First-principles data

According to HSE, zincblende GaN has a calculated band gap of 2.6 eV. As measured, it has a band gap of 3.3 eV (zincblende, 0 K, direct). At the GGA-PBEsol level, Bi2Ni2TiSr (R3m) shows a density of 8.448 g/cm³, a mean distance to the nearest neighbour of 2.573 Å, a lattice constant a of 4.371 Å, a lattice constant c of 23.91 Å and a mean distance from the Bi site to its first shell of neighbours of 2.622 Å.